monoclinic HfO₂ [P2₁/c, monoclinic], Y_Hf defect, charge 0, spin 1/2, about C1 symmetry, nucleus: Hf with 7 O at 2.05 to 2.25 Å, 3.52 Å from the atom with the most spin by r²SCAN on HSE06 geometries (remark: a lower, rearranged state exists; the isotropic part lacks core polarization) -> ¹⁷⁷Hf isotropic hyperfine parameter a_iso -3.79 MHz, axial part (A∥ − A_iso)/2 of the ¹⁷⁷Hf hyperfine tensor -0.04 MHz